With r²SCAN, we obtain for Au2LaZn2 [No. 139] a density of states at the Fermi level with spin-orbit coupling of 0.57 per eV per atom.

Calculations on IrPdV2 [No. 123] with r²SCAN yield a density of states at the Fermi level with spin-orbit coupling of 0.83 per eV per atom.

Calculations on Cr3Te8V [No. 2] with r²SCAN+rVV10 yield a density of states at the Fermi level with spin-orbit coupling of 0.42 per eV per atom.

Calculations on Au2CaY2 [No. 127] with r²SCAN yield a density of states at the Fermi level with spin-orbit coupling of 0.90 per eV per atom.

With r²SCAN+rVV10, we obtain for Tl2ScPaTe4 [P2/m] a density of states at the Fermi level with spin-orbit coupling of 0.45 per eV per atom.

Calculations on Mn5Te8 [P-3m1] with r²SCAN+rVV10 yield a density of states at the Fermi level with spin-orbit coupling of 0.37 per eV per atom.

With r²SCAN, we obtain for La2Pt [No. 36] a density of states at the Fermi level with spin-orbit coupling of 1.02 per eV per atom and a cohesive energy with SOC of 5.15 eV atom⁻¹.

Calculations on Al4Ir3 [No. 166] with r²SCAN yield a density of states at the Fermi level with spin-orbit coupling of 0.45 per eV per atom and a cohesive energy with SOC of 5.69 eV atom⁻¹.

With r²SCAN, we obtain for AcAl2 [P6/mmm] a density of states at the Fermi level with spin-orbit coupling of 0.54 per eV per atom.

Calculations on SnSrZn [No. 194] with r²SCAN yield a density of states at the Fermi level with spin-orbit coupling of 0.13 per eV per atom.

With r²SCAN, we obtain for CrIrO6Pd [No. 163] a density of states at the Fermi level with spin-orbit coupling of 0.29 per eV per atom.

With r²SCAN, we obtain for Ga2TaZn [No. 123] a density of states at the Fermi level with spin-orbit coupling of 0.43 per eV per atom.